DFT results

VRuRhGa (F-43m) | r²SCAN | volume scaling exponent of the magnetic moment: 1.64 | inverse volume compressibility: 238 GPa
Cr2TaTe6 (C2/m) | r2SCAN+rVV10 | volume scaling exponent of the magnetic moment: 0.46 | inverse volume compressibility: 28.4 GPa
Ba2SrZn (P4/mmm) | r²SCAN | volume scaling exponent of the magnetic moment: 0.49 | inverse volume compressibility: 14.4 GPa
NaTiSe2 (R-3m) | r²SCAN | volume scaling exponent of the magnetic moment: 0.27 | inverse volume compressibility: 51.2 GPa
Sc2Mn4Al3C3 (C2/c) | r²SCAN | volume scaling exponent of the magnetic moment: 2.51 | inverse volume compressibility: 112 GPa
HfCoIrIn (F-43m) | r²SCAN | volume scaling exponent of the magnetic moment: 0.95 | inverse volume compressibility: 182 GPa
FeCoAl2 (P4/mmm) | r²SCAN | volume scaling exponent of the magnetic moment: 3.90 | inverse volume compressibility: 130 GPa
YbCuSi (P63/mmc) | r²SCAN | volume scaling exponent of the magnetic moment: -1.96 | inverse volume compressibility: 71.3 GPa